GeSe2 in P21/c was studied in HSE06, on the structure from r2SCAN+rVV10, where its ion-clamped dielectric constant from the HSE06 hybrid functional equals 6.01.